| formula | case | theory | remark | initial-state In 1s core-level binding energy shift relative to the In average in the defect-free film [eV] | In 1s binding energy shift in the initial-state approximation, relative to the same atom without the defect [eV] |
|---|---|---|---|---|---|
| amorphous In-Ga oxide (In:Ga = 1:2) | In atom (bonded to 5 O; 3.04 Å from the defect) at interstitial H (charge -1; as a hydroxyl; nearest metals Ga at 2.4 Å, Ga at 2.6 Å, In at 2.6 Å, Ga at 2.7 Å and In at 3.0 Å) | r2SCAN | not checked against measurements; a learned potential made the glass; metals trap two of the electrons, and in HSE06 such forms are almost never as stable as charge +1; without the cell's charged background, about 0.2 eV higher per unit of positive charge; with the core hole its sign may differ | 0.27 | 0.21 |
| amorphous In-Ga oxide (In:Ga = 1:1) | In atom (bonded to 5 O and 1 H; to 6 O without the defect; 2.05 Å from the defect) at an O vacancy holding one H (charge +1; as H on metal; the missing O was bonded to 2 In and 2 Ga; nearest metals Ga at 1.6 Å, In at 2.2 Å, In at 2.3 Å, Ga at 2.6 Å and Ga at 3.6 Å) | r2SCAN | not checked against measurements; a learned potential made the glass; without the cell's charged background, about 0.2 eV higher per unit of positive charge; with the core hole its sign may differ | -0.14 | 0.39 |